DFT results

C<sub>4</sub>O<sub>2</sub>Se<sub>4</sub> in #14 (same cell size and shape as C<sub>4</sub>O<sub>2</sub>S<sub>4</sub>) was studied in r2SCAN+D3(BJ), where its computed E<sub>g</sub>^dir equals 2.518 eV.

Within rev-vdW-DF2, Hf<sub>2</sub>PtSe<sub>3</sub>Te<sub>3</sub> in #8 is found to have a computed E<sub>g</sub>^dir of 0.333 eV.

Within r2SCAN+D3(BJ), C<sub>2</sub>F<sub>2</sub>O<sub>4</sub>Xe in #12 (pressure: 0.5 GPa) is found to have a computed E<sub>g</sub>^dir of 3.986 eV.

Within HSEsol, AgCuGeS<sub>3</sub> in #8 (-2.25% equibiaxial strain in (001)) is found to have a computed E<sub>g</sub>^dir of 0.709 eV.

Within HSE06, Cs2InBiI6 in Fm-3m is found to have a computed E<sub>g</sub>^dir of 0.689 eV.

Within r²SCAN, Ba3RhC3N3 in P63/m (+0.8% uniaxial strain along [11-20]) is found to have a computed E<sub>g</sub>^dir of 1.155 eV.

Within DD-RSH-CAM, C8H9N3O2Se2 in P-1 is found to have a computed E<sub>g</sub>^dir of 4.691 eV.

Within CAM-B3LYP, La<sub>2</sub>S<sub>2</sub>Se in #166 is found to have a computed E<sub>g</sub>^dir of 6.556 eV.

Within vdW-DF3-opt2, La<sub>3</sub>CuPbS<sub>7</sub> (lanthanum copper lead sulfide) in #173 is found to have a computed E<sub>g</sub>^dir of 0.892 eV.

C<sub>17</sub>H<sub>15</sub>NS<sub>4</sub> in #1 was studied in HSE06+D3(BJ), where its computed E<sub>g</sub>^dir equals 1.734 eV.

scandium sesquitelluride in #70 (sheared by +3.6% between the [100] and [001] axes) was studied in SCAN0, where its computed E<sub>g</sub>^dir equals 1.506 eV.

Within GW (G₀W₀@r2SCAN), Ba3ZrTi2O9 in Amm2 is found to have a computed E<sub>g</sub>^dir of 3.656 eV.

Within rev-vdW-DF2, alpha-perfluoromethane in #15 is found to have a computed E<sub>g</sub>^dir of 9.132 eV.

Within evGW0@r2SCAN, InO<sub>3</sub>Sb in #62 (sheared by +3.6% between the [010] and [001] axes) is found to have a computed E<sub>g</sub>^dir of 3.214 eV.

BaCa<sub>3</sub>O<sub>4</sub> (barium calcium oxide) in #221 (same cell size and shape as SrCa<sub>3</sub>O<sub>4</sub>) was studied in PBEsol+D3, where its computed E<sub>g</sub>^dir equals 1.554 eV.

Within LDA, La4InGa3O12 in P-1 is found to have a computed E<sub>g</sub>^dir of 3.318 eV.